Mg3ZnO4 (R-3m, No. 166), 6 GPa by DFT (PBEsol) => volumetric strain -3.293 %
TeMoO6 (P4/mmm, No. 123), 5 GPa by DFT (PBE) => volumetric strain -2.422 %
ferroelectric LiNbO3 (R3c), at 1.5 GPa by DFT (PBEsol) => volumetric strain -1.262 %
AuSbS2 (P3m1), at 1 GPa by DFT (PBEsol) => volumetric strain -1.923 %